W(110)/m-HfO2(010)/W(110) MIM structure with 5.6 added oxygen atoms per nm², O vacancy (3.9 Å into the monoclinic HfO2(010) from the electrode's outer plane; nearest its centre are O at 2.0 Å, O at 2.2 Å and Hf at 2.2 Å) in a stack by PBEsol on r²SCAN geometries (remark: atoms' shifts narrowly missed their lab check; one small model of the interface; includes a wider rearrangement of the stack) -> change in initial-state O 1s binding energy caused by the defect at one atom 2.7 Å from its centre 0.04 eV, change in initial-state Hf 4f binding energy caused by the defect at one atom 2.8 Å from its centre -0.72 eV, change in initial-state O 1s binding energy caused by the defect at one atom 2.9 Å from its centre -0.09 eV, defect-induced initial-state O 1s binding-energy shift averaged over 2 atoms 3.0 Å from the defect center 0.04 eV, initial-state O 1s BE shift due to the defect for the atom with the lower of 2 distinct values 3.2 Å from its center -0.70 eV, initial-state O 1s BE shift due to the defect for the atom with the higher of 2 distinct values 3.2 Å from its center -0.35 eV
(100)-oriented orthorhombic Hf0.5Zr0.5O2 on amorphous SiO2, O vacancy (charge +2; 3.0 Å into the orthorhombic Hf0.5Zr0.5O2 from the interface; nearest its centre are O at 2.2 Å, O at 2.2 Å and Hf at 2.3 Å) in a stack by PBEsol on HSE06 geometries (remark: atoms' shifts narrowly missed their lab check; one small model of the interface; the alloy is an ordered stand-in) -> change in initial-state O 1s binding energy caused by the defect at one atom 3.3 Å from its centre 0.46 eV, change in initial-state O 1s binding energy caused by the defect at one atom 3.5 Å from its centre 0.23 eV, change in initial-state O 1s binding energy caused by the defect at one atom 3.6 Å from its centre 0.46 eV, change in initial-state Zr 3d binding energy caused by the defect at one atom 3.6 Å from its centre 0.49 eV, change in initial-state O 1s binding energy caused by the defect at one atom 3.7 Å from its centre 0.16 eV
a-HfO2-coated a-InGa3Zn2O8, Al on Ga's site with added H (charge +1; 1.4 Å into the amorphous InGa3Zn2O8 from the interface; nearest its centre are Al at 1.6 Å, H at 1.6 Å and O at 1.8 Å) in a stack by PBEsol on HSE06 geometries (remark: atoms' shifts narrowly missed their lab check; one small model of the interface) -> change in initial-state O 1s binding energy caused by the defect at one atom 3.0 Å from its centre 0.01 eV, change in initial-state O 1s binding energy caused by the defect at one atom 3.1 Å from its centre 0.13 eV, change in initial-state O 1s binding energy caused by the defect at one atom 3.3 Å from its centre -0.07 eV, change in initial-state Ga 2p binding energy caused by the defect at one atom 3.4 Å from its centre 0.36 eV, change in initial-state O 1s binding energy caused by the defect at one atom 3.4 Å from its centre 0.43 eV, change in initial-state Zn 2p binding energy caused by the defect at one atom 3.6 Å from its centre 1.17 eV
Al2O3 on Ge(001), O vacancy (charge +2; 3.5 Å into the amorphous Al2O3 from the interface; nearest its centre are O at 1.9 Å, Al at 1.9 Å and Al at 2.0 Å) in a stack by PBEsol on HSE06 geometries (remark: atoms' shifts narrowly missed their lab check; one small model of the interface; includes a wider rearrangement of the stack) -> change in initial-state O 1s binding energy caused by the defect at one atom 1.9 Å from its centre 0.06 eV, change in initial-state Al 2p binding energy caused by the defect at one atom 1.9 Å from its centre 1.24 eV, change in initial-state Al 2p binding energy caused by the defect at one atom 2.0 Å from its centre -0.05 eV, change in initial-state O 1s binding energy caused by the defect at one atom 2.4 Å from its centre 1.63 eV, change in initial-state O 1s binding energy caused by the defect at one atom 2.5 Å from its centre 2.46 eV, initial-state O 1s BE shift due to the defect for the atom with the lower of 2 distinct values 2.7 Å from its center 0.98 eV
GeO2-covered Ge(001) (model #2), Ge dangling bond (backed by three Ge) (charge 0; spin moment 1 μB; at the interface; nearest its centre are Ge at 0.0 Å, Ge at 2.5 Å and Ge at 2.5 Å) in a stack by PBEsol on HSE06 geometries (remark: atoms' shifts narrowly missed their lab check; one small model of the interface) -> initial-state O 1s BE shift due to the defect for the atom with the lower of 2 distinct values 3.7 Å from its center -0.11 eV, mean initial-state O 1s core-level shift (CLS) in binding energy due to the defect for 2 atoms at 3.7 Å from its centre (higher in value of 2 inequivalent sets there) 0.01 eV, change in initial-state Ge 2p binding energy caused by the defect at one atom 3.8 Å from its centre 0.05 eV, change in initial-state O 1s binding energy caused by the defect at one atom 3.8 Å from its centre -0.01 eV, change in initial-state Ge 2p binding energy caused by the defect at one atom 4.0 Å from its centre -0.02 eV, defect-induced initial-state Ge 2p binding-energy shift averaged over 3 atoms 4.1 Å from the defect center -0.02 eV
HfO2/SiO2 on a (001)-oriented silicon substrate, interstitial H (charge 0; spin moment 1 μB; 1.4 Å into the amorphous SiO2 from the Si/SiO2 interface at the channel's upper face; nearest its centre are H at 0.0 Å, Si at 1.5 Å and O at 2.5 Å) in a stack by PBEsol on HSE06 geometries (remark: atoms' shifts narrowly missed their lab check; one small model of the interface) -> change in initial-state O 1s binding energy caused by the defect at one atom 3.6 Å from its centre 0.03 eV, defect-induced initial-state Si 2p binding-energy shift averaged over 2 atoms 3.7 Å from the defect center -0.02 eV, change in initial-state O 1s binding energy caused by the defect at one atom 3.7 Å from its centre -0.01 eV, change in initial-state O 1s binding energy caused by the defect at one atom 3.9 Å from its centre 0.04 eV, change in initial-state O 1s binding energy caused by the defect at one atom 4.0 Å from its centre 0.00 eV, change in initial-state Si 2p binding energy caused by the defect at one atom 4.2 Å from its centre 0.03 eV
Mo(110)/a-Al2O3/Mo(110) stack with 6.2 extra O atoms per nm², Y on Al's site (2.4 Å into the amorphous Al2O3 from the electrode's outer plane; nearest its centre are Y at 0.0 Å, O at 2.1 Å and O at 2.1 Å) in a stack by PBEsol on r²SCAN geometries (remark: atoms' shifts narrowly missed their lab check; one small model of the interface; the stack has a lower, rebuilt form) -> initial-state O 1s BE shift due to the defect for the atom with the lower of 2 distinct values 2.1 Å from its center -0.22 eV, initial-state O 1s BE shift due to the defect for the atom with the higher of 2 distinct values 2.1 Å from its center -0.10 eV, initial-state O 1s BE shift due to the defect for the atom with the lower of 2 distinct values 2.2 Å from its center -0.26 eV, initial-state O 1s BE shift due to the defect for the atom with the higher of 2 distinct values 2.2 Å from its center 0.00 eV, change in initial-state O 1s binding energy caused by the defect at one atom 2.4 Å from its centre 0.01 eV, change in initial-state Mo 3d binding energy caused by the defect at one atom 3.0 Å from its centre -0.12 eV
amorphous SiO2 on amorphous InGaZnO4 (model 2), O vacancy with added N (charge +1; 1.6 Å into the amorphous SiO2 from the interface; nearest its centre are N at 0.0 Å, O at 1.5 Å and Si at 1.7 Å) in a stack by PBEsol on HSE06 geometries (remark: atoms' shifts narrowly missed their lab check; one small model of the interface) -> change in initial-state O 1s binding energy caused by the defect at one atom 3.3 Å from its centre 0.33 eV, change in initial-state O 1s binding energy caused by the defect at one atom 3.6 Å from its centre 0.80 eV, initial-state O 1s BE shift due to the defect for the atom with the lower of 2 distinct values 3.7 Å from its center 0.41 eV, initial-state O 1s BE shift due to the defect for the atom with the higher of 2 distinct values 3.7 Å from its center 0.83 eV
a-ZrO2-coated a-Al2O3, O vacancy (charge 0; 2.0 Å into the amorphous Al2O3 from the interface; nearest its centre are Al at 1.6 Å, Al at 1.8 Å and Al at 2.2 Å) in a stack by PBEsol on HSE06 geometries (remark: atoms' shifts narrowly missed their lab check; one small model of the interface) -> change in initial-state O 1s binding energy caused by the defect at one atom 3.3 Å from its centre 0.02 eV, change in initial-state Al 2p binding energy caused by the defect at one atom 3.4 Å from its centre 0.10 eV, change in initial-state O 1s binding energy caused by the defect at one atom 3.4 Å from its centre -1.07 eV, change in initial-state Al 2p binding energy caused by the defect at one atom 3.6 Å from its centre 0.19 eV
a-Al2O3-coated a-InGaZnO4, O vacancy with added S (charge +6; 0.9 Å into the amorphous InGaZnO4 from the interface; nearest its centre are S at 0.0 Å, O at 1.5 Å and O at 1.5 Å) in a stack by PBEsol on HSE06 geometries (remark: atoms' shifts narrowly missed their lab check; one small model of the interface; includes a wider rearrangement of the stack; an unsure alignment; atoms move off their sites) -> change in O 1s binding energy on introducing the defect (initial-state model, single-atom value, 3rd highest among 3 kinds of site 1.5 Å from the defect centre) 1.82 eV, change in O 1s binding energy on introducing the defect (initial-state model, single-atom value, 2nd highest among 3 kinds of site 1.5 Å from the defect centre) 2.19 eV, defect-induced O 1s BE shift without final-state effects (one atom 1.5 Å from the defect center, maximum signed value of the 3 site types there) 3.09 eV, change in initial-state In 3d binding energy caused by the defect at one atom 2.6 Å from its centre 1.16 eV, change in initial-state Zn 2p binding energy caused by the defect at one atom 2.9 Å from its centre 1.18 eV, change in initial-state Al 2p binding energy caused by the defect at one atom 3.0 Å from its centre 1.22 eV
amorphous Al2O3 on amorphous InGa3Zn2O8, Sn on Ga's site with added H (charge 0; 1.1 Å into the amorphous InGa3Zn2O8 from the interface; nearest its centre are O at 1.1 Å, H at 1.9 Å and Sn at 1.9 Å) in a stack by PBEsol on HSE06 geometries (remark: atoms' shifts narrowly missed their lab check; one small model of the interface) -> change in initial-state O 1s binding energy caused by the defect at one atom 1.1 Å from its centre 0.31 eV, change in initial-state Zn 2p binding energy caused by the defect at one atom 2.0 Å from its centre 0.22 eV, change in initial-state O 1s binding energy caused by the defect at one atom 2.4 Å from its centre -0.14 eV, change in initial-state O 1s binding energy caused by the defect at one atom 2.5 Å from its centre 0.03 eV, change in initial-state Ga 2p binding energy caused by the defect at one atom 2.5 Å from its centre -0.13 eV, initial-state O 1s BE shift due to the defect for the atom with the lower of 2 distinct values 2.7 Å from its center -0.02 eV
SiO2 on 4H-SiC(1-100), interstitial H (charge -1; 1.2 Å into the amorphous SiO2 from the interface; nearest its centre are H at 0.0 Å, O at 1.0 Å and O at 1.5 Å) in a stack by PBEsol on HSE06 geometries (remark: atoms' shifts narrowly missed their lab check; one small model of the interface; its carriers may lie in a trap of the stack's own; atoms move off their sites; the H stays a proton, with its electrons on the stack's own atoms) -> change in initial-state O 1s binding energy caused by the defect at one atom 2.7 Å from its centre -0.58 eV, change in initial-state Si 2p binding energy caused by the defect at one atom 2.8 Å from its centre -0.30 eV, change in initial-state C 1s binding energy caused by the defect at one atom 2.9 Å from its centre -0.73 eV, change in O 1s binding energy on introducing the defect (initial-state model, single-atom value, 3rd highest among 3 kinds of site 3.0 Å from the defect centre) -2.07 eV, change in O 1s binding energy on introducing the defect (initial-state model, single-atom value, 2nd highest among 3 kinds of site 3.0 Å from the defect centre) -0.41 eV, defect-induced O 1s BE shift without final-state effects (one atom 3.0 Å from the defect center, maximum signed value of the 3 site types there) -0.28 eV
a-Al2O3-coated a-SiO2, O vacancy with added 2 F (charge 0; 0.2 Å into the amorphous Al2O3 from the interface; nearest its centre are F at 0.9 Å, Si at 1.6 Å and F at 1.7 Å) in a stack by PBEsol on HSE06 geometries (remark: atoms' shifts narrowly missed their lab check; one small model of the interface) -> change in initial-state O 1s binding energy caused by the defect at one atom 3.6 Å from its centre -0.41 eV, initial-state O 1s BE shift due to the defect for the atom with the lower of 2 distinct values 3.7 Å from its center -0.20 eV, initial-state O 1s BE shift due to the defect for the atom with the higher of 2 distinct values 3.7 Å from its center 0.24 eV, change in initial-state Si 2p binding energy caused by the defect at one atom 3.7 Å from its centre -0.05 eV, change in initial-state O 1s binding energy caused by the defect at one atom 4.4 Å from its centre -0.30 eV, change in initial-state O 1s binding energy caused by the defect at one atom 4.5 Å from its centre -0.19 eV
amorphous HfO2 on amorphous Al2O3, interstitial H (charge +1; 0.6 Å into the amorphous HfO2 from the interface; nearest its centre are H at 0.0 Å, O at 1.0 Å and O at 1.6 Å) in a stack by PBEsol on HSE06 geometries (remark: atoms' shifts narrowly missed their lab check; one small model of the interface; includes a wider rearrangement of the stack) -> change in initial-state O 1s binding energy caused by the defect at one atom 2.8 Å from its centre 0.19 eV, change in initial-state Al 2p binding energy caused by the defect at one atom 2.9 Å from its centre 0.09 eV, change in initial-state Hf 4f binding energy caused by the defect at one atom 2.9 Å from its centre 0.21 eV, change in initial-state O 1s binding energy caused by the defect at one atom 2.9 Å from its centre -0.08 eV, change in initial-state O 1s binding energy caused by the defect at one atom 3.0 Å from its centre 0.08 eV, change in initial-state O 1s binding energy caused by the defect at one atom 3.1 Å from its centre 0.09 eV
a-HfO2-coated a-InGaZn4O7, O vacancy (charge +2; 3.1 Å into the amorphous HfO2 from the interface; nearest its centre are O at 1.4 Å, Hf at 1.9 Å and O at 2.2 Å) in a stack by PBEsol on HSE06 geometries (remark: atoms' shifts narrowly missed their lab check; one small model of the interface; includes a wider rearrangement of the stack) -> change in initial-state O 1s binding energy caused by the defect at one atom 1.4 Å from its centre 0.83 eV, change in initial-state Hf 4f binding energy caused by the defect at one atom 1.9 Å from its centre 0.15 eV, initial-state O 1s BE shift due to the defect for the atom with the lower of 2 distinct values 2.2 Å from its center 0.34 eV, initial-state O 1s BE shift due to the defect for the atom with the higher of 2 distinct values 2.2 Å from its center 0.44 eV, change in initial-state Zn 2p binding energy caused by the defect at one atom 2.3 Å from its centre 0.56 eV, change in initial-state Hf 4f binding energy caused by the defect at one atom 2.3 Å from its centre 0.27 eV
Si(111) with an overlayer of SiO2, Si dangling bond (backed by two O and one Si) with added F (charge 0; 1.6 Å into the amorphous SiO2 from the interface; nearest its centre are F at 0.8 Å, Si at 0.8 Å and O at 2.0 Å) in a stack by PBEsol on HSE06 geometries (remark: atoms' shifts narrowly missed their lab check; one small model of the interface) -> change in initial-state O 1s binding energy caused by the defect at one atom 3.5 Å from its centre 0.04 eV, change in initial-state O 1s binding energy caused by the defect at one atom 3.6 Å from its centre 0.05 eV, defect-induced initial-state O 1s binding-energy shift averaged over 2 atoms 3.7 Å from the defect center 0.00 eV, change in initial-state Si 2p binding energy caused by the defect at one atom 3.8 Å from its centre 0.06 eV, change in initial-state Si 2p binding energy caused by the defect at one atom 3.9 Å from its centre 0.07 eV, change in initial-state Si 2p binding energy caused by the defect at one atom 4.1 Å from its centre 0.02 eV